Simulation summary

Q: What does PBE0-D3(BJ)//ωB97X-D3(BJ) give for the gas-phase dissociative ionization e⁻ + Nb(NEt2)3 → Nb(NEt2)2⁺ (rearranged) + NEt2 + 2 e⁻ (remark: not checked against measurements)?
A: The thermodynamic threshold (T = 0 K) is 8.58 eV.

Q: What does transition-state theory with Eckart tunneling on r2SCAN-D4//ωB97X-D3(BJ) give for the gas-phase conversion of NbI5 to NbClI4 via protonolysis by HCl with release of HI (remark: the same calculation in ωB97M-V missed its lab check on rates)?
A: The log₁₀ of the second-order rate constant (cm³ molecule⁻¹ s⁻¹) in the infinite-pressure limit at 100 °C is -15.2, the log₁₀ of the second-order rate constant (cm³ molecule⁻¹ s⁻¹) in the infinite-pressure limit at 200 °C is -14.8, the log₁₀ of the second-order rate constant (cm³ molecule⁻¹ s⁻¹) in the infinite-pressure limit at 300 °C is -14.5 and the log₁₀ of the second-order rate constant (cm³ molecule⁻¹ s⁻¹) in the infinite-pressure limit at 400 °C is -14.3.

Task: estimate the harmonic transition-state theory on optB88-vdW//rev-vdW-DF2 result for the loss of one O atom from adsorbed CCO to the Mo(111) surface, leaving C2* and O* (remark: the same calculation in rev-vdW-DF2 missed its lab check on barriers).
Answer: 200 °C forward rate constant, log10(k/s⁻¹) 6.7, 300 °C forward rate constant, log10(k/s⁻¹) 7.9, 400 °C forward rate constant, log10(k/s⁻¹) 8.7 and log10 of the reverse rate constant in s⁻¹ at 300 °C, per site at unit coverages -2.5

Q: What does transition-state theory on HSE06-D3(BJ)//r2SCAN+rVV10 give for dichlorobis(cyclopentadienyl)hafnium adsorbed on a full inhibitor layer of acetic acid (bound by AcOH + NH2* → C2H3O2* + NH3; 4.3 per nm²), less one molecule per cell, on amorphous Si3N4, surface groups: 4.3 NH2/nm² + 4.3 NH/nm² (1.16 nm² cell) (remark: not checked against measurements; one patch of a glass that a learned potential made; the slab has a lower form; with estimated vibrations)?
A: The activation energy of non-dissociative desorption at 250 °C (Arrhenius) is 1.00 eV, the log10 of the rate coefficient for molecular desorption in s⁻¹ at 150 °C is 5.7, the log10 of the rate coefficient for molecular desorption in s⁻¹ at 250 °C is 8.0 and the log10 of the rate coefficient for molecular desorption in s⁻¹ at 350 °C is 9.6.

Q: What does PBEsol give for diffusion of interstitial Cu in α-quartz silicon dioxide (path: the lowest for long-range travel along one line, charge +1) (remark: not checked against measurements)?
A: The barrier height for migration is 0.07 eV, the migration volume (positive if pressure raises the barrier) is 0.9 Å³, the slope of migration energy vs. tensile biaxial strain in the (001) plane is -4 meV/%, the min. dE_m/dε over orientations (uniaxial stress ∥ [100], tensile ε > 0) is -17 meV/% and the max. dE_m/dε over orientations (uniaxial stress ∥ [100], tensile ε > 0) is 6 meV/%.

Q: What does PBEsol on r2SCAN geometries give for an extra Ru atom in H-free amorphous silicon oxycarbide with 9% C (charge +2, Fermi level at mid-gap, mean over cells' lowest sites) (remark: not checked against measurements; the glass is a bond-switching model; this method may prefer other sites)?
A: The dissolution energy relative to bulk Ru is 6.32 eV and the solution energy with a gas-phase Ru atom as reference is -1.45 eV.

Task: estimate the PBEsol ΔSCF on r2SCAN+rVV10 geometries result for a C atom (bonded to 2 H, O and C; C-O 1.46 Å, C-C 1.51 Å) of intact adsorbed Si(OEt)4 on clean amorphous InGaZnO4 surface (coverage 0.86 per nm²) (remark: its lab check passed, but had no case like this; one small patch, and a learned potential made the glass; at best metastable, as a reacted form is lower).
Answer: C 1s XPS peak position on a binding-energy scale zeroed at the adsorbate-free surface's vacuum level and calibrated with one measured line 292.23 eV

Q: What does rev-vdW-DF2 on r2SCAN+rVV10 geometries give for the reaction Si-O + H2O → Si-OH + H-O of one molecule with one Si-O bond in a-CaMgSi2O6 (at one 1.61 Å bond picked for a low transition state, with the attacked Si bonded to 4 O, and the leaving O to 1 Si and 3 Ca at angles of 94°, 105° and 136° to the bond) (remark: the same calculation in r2SCAN+rVV10 missed its lab check on reaction energies; a learned potential made the glass; other bonds change too; the search is unsure in glasses with a metal; the attacked bond doesn't fully break)?
A: The overall reaction energy from the free gas molecule and guest-free glass to the product (negative if downhill) is 0.03 eV.

Q: What does PBEsol give for B3-type GaN with cation-site occupancies of 25% Zn and 25% Hf (stress-free, one quasi-random Ga24Zn12Hf12N48 cell) (remark: not checked against measurements)?
A: The lattice parameter a is 4.623 Å.

Task: estimate the r2SCAN+rVV10//rev-vdW-DF2 result for Hf(NH2)/HfN(100) with mixed Hf/N termination (remark: the same calculation in rev-vdW-DF2 missed its lab check).
Answer: formation energy E_f with respect to solid hafnium and gaseous NH3 and H2 -0.05 eV

Q: What does scalar-relativistic r2SCAN give for a single gas-phase pair of neutral Ge and Bi atoms (lowest electronic state found, positive if the Bi end is positive)?
A: The μ(R = 0.8 Å) is -0.50 D, the μ(R = 0.9 Å) is -0.22 D, the μ(R = 1 Å) is 0.02 D, the μ(R = 1.1 Å) is 0.28 D, the μ(R = 1.2 Å) is 0.41 D and the μ(R = 1.3 Å) is 0.46 D.

Task: estimate the r2SCAN+rVV10 result for the reaction H* + H* → H2(g) (recombinative desorption) at two neighbouring atoms of a step's edge (Ge-H and Ge-H) on hydrogen-terminated Si(001)-2×1 surface with SB steps in the non-rebonded configuration (4.73 nm² cell) (remark: not checked against measurements; a state with two lone dangling bonds may have a lower, spin-polarized form; its electronic state is in doubt).
Answer: ΔE to the non-interacting products (reaction energy) 1.74 eV